Calculated properties

When Sn on Hf's site next to Ta on Hf's site in monoclinic HfO2 (P21/c) (net spin 0 μB at charge -1 and 1 μB at charge -2, in a metastable form at charge -1) is calculated with DFT-r2SCAN (remark: such energies were too low in their lab check), the E_abs for electron photoemission to the conduction band from q = -2 (vertical) is 1.13 eV.